Simulation summary

−0.8% strained Ir(111) with a surface layer of Pd was studied in RPBE, where its d-band center equals -2.27 eV, its min. ΔEex with the 2nd layer equals 0.80 eV and its energy of adsorbed OH above the scaling-relation value equals 0.05 eV.
the NV defect (q = −1) in 3C-SiC with strain components of +1.5%, −0.5% and 0% and isotopic fractions of 2.75% carbon-13 and 1% silicon-29 was studied in PBE (216 sites) and PyCCE, where its nuclear-spin quantum memories per color center equals 0.466, its inhomogeneous dephasing time T2* equals 1.30 µs and its Hahn-echo coherence time T2 equals 1.43 ms.